compound; system; functional; remark; result
gaseous Cr(CO)4(CNMe); name: tetracarbonyl(methyl isocyanide)chromium; r²SCAN-D4//ωB97X-D3(BJ); "the double hybrid and the other functionals disagree; this method's vertical and adiabatic electronic energies are in an impossible order, so at least one is poor"; vertical ionization energy 7.54 eV
otherwise passivated Si(110):H surface; "reaction SnH3* + H* → SnH2* + H2(g) (elimination from an adsorbed fragment; the group's H leaves with the other site's H) at two bonded surface atoms (Ge-SnH3 and Ge-H), 1.25 nm² cell"; r²SCAN+rVV10; not checked against measurements; reaction energy (to the separated products, at the best site found) 1.18 eV
interstitial H near the interface of nitrided SiO2 on 4H-SiC(11-20); 1.4 Å into the amorphous SiO2 from interface 1, bonded to 1 N at charge +1, bonded to 1 Si at charge -1, Fermi level at the VBM of 4H-SiC, against H2 molecules; HSE06; "one site in one model; not checked against measurements"; formation energy (charge -1) 3.86 eV
gaseous SiF2(OSiH3); name: difluoro(siloxo)silicon; binary-encounter-Bethe (BEB) theory on Hartree-Fock orbitals with an ωB97M-V threshold; this method missed its lab check; peak total electron-impact ionization cross section 8.96 Å²
cassiterite (tin(IV) oxide); point defect Be_i, in the lowest form on its migration path; r2SCAN; not checked against measurements; "relaxation volume (charge +2, Fermi level at the valence band top) 3.4 Å³; relaxation volume (charge +2, Fermi level at the conduction band bottom) 20.5 Å³"
gallium monophosphide (GaP); point defect P_Ga, charge +1, spin 1/2, about C3v symmetry; PBEsol on HSE06 geometries; -; "net spin on all the Ga atoms 0.17 electrons; net spin on all the P atoms 0.83 electrons"
amorphous mixed oxide of indium, gallium and zinc in the atomic proportions 1:3:6; "H atom (neighbours Zn at 1.73 Å (which has 4 O), In at 2.03 Å (5 O); nearest O at 2.66 and 2.68 Å) at an O vacancy holding one H (charge 0; as H on metal; the missing O was bonded to 3 In and 1 Zn; nearest metals Zn at 2.3 Å, In at 2.3 Å, In at 2.3 Å, In at 2.6 Å and In at 3.0 Å)"; HSE06 on r²SCAN geometries; "a learned potential made the glass; it may ionize in a larger cell; this form is never the stable one in HSE06"; net s spin on the atom (in its PAW sphere) 0.015 electrons
chlorinated α-Al2O3(0001) with 5.1 on-top Cl and 5.1 bridging OH per nm²; reaction O-H* + Ti(OiPr)4 → O-Ti(OiPr)3* + iPrOH (first ligand exchange), 1.37 nm² cell; r²SCAN+rVV10; -; length of the new Ti-O bond in the product 2.12 Å
Al on Si's site near the interface of SiO2 on Si0.75Ge0.25(001) strained to Si; 1.3 Å into the amorphous SiO2 from interface 1, at a site bonded to 4 O; HSE06; "one site in one model; shallow levels aren't counted"; stable charge across the gap of Si0.75Ge0.25 -1 e
a-SiO2 with F coverage of 4.1 nm⁻²; "F atom (in CF2; bonded to C; one of 2 alike) of reacted CF2 (inserted into a surface Si-O bond), coverage 0.69 per nm²"; PBEsol ΔSCF on r²SCAN+rVV10 geometries; "not checked against measurements; one small patch, and a learned potential made the glass; the surface is metastable, as it has a lower form; other products may be lower"; core-level F 1s binding-energy shift (relative to F bonded to C in gaseous CF2) -2.71 eV
diffusion of the pair of substitutional B and a vacancy on Si sites in bulk C11b WSi2; -; PBEsol; not checked against measurements; migration barrier 0.69 eV
bare monoclinic HfO2(001); "F atom (bonded to W, and to Hf of the surface; F-W 1.96 Å, F-surface Hf 2.36 Å) of intact adsorbed WF6, coverage 0.95 per nm²"; PBEsol ΔSCF on r²SCAN+rVV10 geometries; "its lab check passed, but had no case like this; the surface is metastable, as it has a lower form; at best metastable, as a reacted form is lower; a bond of the surface opens"; core-level F 1s binding energy (from the vacuum level of the adsorbate-free surface, calibrated to one measured line) 691.64 eV